DFT results

## SiO$_{2}$(101) (α-cristobalite, 4.9 single silanols/nm²), reaction O-H* + Al(OiPr)3 → O-Al(OiPr)2* + iPrOH (first ligand exchange), 1.63 nm² cell
RPBE//r2SCAN+rVV10 results
remark: not checked against measurements
E(pre-reaction complex) − E(surface) − E(gas-phase reactant): -0.61 eV
ΔE from infinitely separated reactants to infinitely separated products: -0.71 eV
overall reaction energy at the most favourable site found (isolated reactants → isolated products): -0.87 eV
E(adsorbed products before desorption) − E(separated reactants): -1.14 eV
energy of desorption of the volatile reaction product: 0.42 eV